DFT results

Crystal	Space group	Case	Method	Remark	Formation energy per atom [eV per atom]
tetragonal YGa2AlN4	P-42m, No. 111	-	PET-OMat-S (machine-learned potential)	-	-0.8
BaLi2Se2	I4/mmm	-	WC	-	-1.7
monoclinic ordered SnS1.25Se0.75	Cm, No. 8	33% unlike-species pairs, Cm ordering	r2SCAN+D3(BJ)	doubtful: it includes the strain energy of another functional's geometry	-0.5
rhombohedral Mg2AsF	R3m, No. 160	-	PET-MAD-S 1.6 (machine-learned potential)	-	-1.5